Calculated properties

4H-carborundum (P6₃mc), substitutional Mg on the Si site adjacent to Si on the C site (MgSi–SiC), 4H polytype, charge -1, C3v symmetry, local vibrational mode: the 3rd highest of 4, 2-fold degenerate, in a phonon gap by r2SCAN (remark: its lab check passed, but had no case like this) -> ²⁴Mg → ²⁶Mg isotope shift of the harmonic frequency (defect Mg atom substituted) -2.9 cm^-1